Computed values

We ran DFT (r2SCAN) on TiS in P63/mmc (-1.2% uniaxial strain along [1-100]) and found that its mean strain normal to the load axis is 0.367 %. We ran DFT (r2SCAN) on Mg₃BN₃ (magnesium boron nitride) in P4/mmm (+1% axial strain in the [001] direction) and found that its mean strain normal to the load axis is -0.169 %.